{"compound": "rhombohedral Ba8Sr6Ir", "space_group": "R-3", "system": "193Ir Mössbauer spectrum", "method": "DFT (r2SCAN)", "ΔEQ(Ir) [mm/s]": -0.76, "principal EFG component Vzz at the Ir site [×10²¹ V/m²]": -4.92, "EFG asymmetry parameter η at the Ir site": 0.00}
{"compound": "monoclinic Ba4PtAu2", "space_group": "C2/m", "system": "197Au Mössbauer spectrum", "method": "DFT (r2SCAN)", "ΔEQ(Au) [mm/s]": -0.10, "principal EFG component Vzz at the Au site [×10²¹ V/m²]": -0.96, "EFG asymmetry parameter η at the Au site": 0.05}
{"compound": "Ta2VIr", "space_group": "P42/mmc", "system": "193Ir Mössbauer spectrum", "method": "DFT (r2SCAN)", "ΔEQ(Ir) [mm/s]": 1.27, "principal EFG component Vzz at the Ir site [×10²¹ V/m²]": 8.13, "EFG asymmetry parameter η at the Ir site": 0.31}
{"compound": "Hf2TiAuN", "space_group": "P4/mmm", "system": "197Au Mössbauer spectrum", "method": "DFT (r2SCAN)", "ΔEQ(Au) [mm/s]": -0.74, "principal EFG component Vzz at the Au site [×10²¹ V/m²]": -6.98, "EFG asymmetry parameter η at the Au site": 0.14}
{"compound": "tetragonal Zr2IrGa2", "space_group": "P4/mnc", "system": "193Ir Mössbauer spectrum", "method": "DFT (r2SCAN)", "ΔEQ(Ir) [mm/s]": 0.86, "principal EFG component Vzz at the Ir site [×10²¹ V/m²]": 5.59, "EFG asymmetry parameter η at the Ir site": 0.00}
{"compound": "MnNiAu", "space_group": "Imm2", "system": "197Au Mössbauer spectrum", "method": "DFT (r2SCAN)", "ΔEQ(Au) [mm/s]": -1.29, "principal EFG component Vzz at the Au site [×10²¹ V/m²]": -11.5, "EFG asymmetry parameter η at the Au site": 0.62}
{"compound": "tetragonal SrRhIrSn2", "space_group": "P4/nmm", "system": "193Ir Mössbauer spectrum", "method": "DFT (r2SCAN)", "ΔEQ(Ir) [mm/s]": 0.89, "principal EFG component Vzz at the Ir site [×10²¹ V/m²]": 5.77, "EFG asymmetry parameter η at the Ir site": 0.00}
{"compound": "CsAuO", "space_group": "I4/mmm", "system": "197Au Mössbauer spectrum", "method": "r2SCAN+rVV10", "ΔEQ(Au) [mm/s]": -4.85, "principal EFG component Vzz at the Au site [×10²¹ V/m²]": -45.5, "EFG asymmetry parameter η at the Au site": 0.16}
{"compound": "hexagonal SrCuAu", "space_group": "P-6m2", "system": "197Au Mössbauer spectrum", "method": "DFT (r2SCAN)", "ΔEQ(Au) [mm/s]": 2.62, "principal EFG component Vzz at the Au site [×10²¹ V/m²]": 24.7, "EFG asymmetry parameter η at the Au site": 0.00}
{"compound": "monoclinic CoAu2Sn6", "space_group": "P21/c", "system": "197Au Mössbauer spectrum", "method": "DFT (r2SCAN)", "ΔEQ(Au) [mm/s]": 1.06, "principal EFG component Vzz at the Au site [×10²¹ V/m²]": 9.06}
{"compound": "Cs6AuCl5", "space_group": "C2/m", "system": "197Au Mössbauer spectrum", "method": "r2SCAN+rVV10", "ΔEQ(Au) [mm/s]": -0.02, "principal EFG component Vzz at the Au site [×10²¹ V/m²]": -0.193, "EFG asymmetry parameter η at the Au site": 0.10}
{"compound": "hexagonal Ba2Au3In6", "space_group": "P-62m", "system": "197Au Mössbauer spectrum", "method": "DFT (r2SCAN)", "ΔEQ(Au) [mm/s]": -0.96, "principal EFG component Vzz at the Au site [×10²¹ V/m²]": -8.06, "EFG asymmetry parameter η at the Au site": 0.89}